r2SCAN+rVV10 run on anatase cell of 8 TiO₂ units in which tungsten replaces 1 of the titanium atoms and nitrogen replaces 2 of the oxygen atoms, lowest arrangement found, stress-free, space group Cm (remark: not checked against measurements) finished: effective coordination number of W = 4.9, largest displacement of W from its ideal site = 0.28 Å, largest displacement of O from its ideal site = 0.12 Å, largest displacement of N from its ideal site = 0.14 Å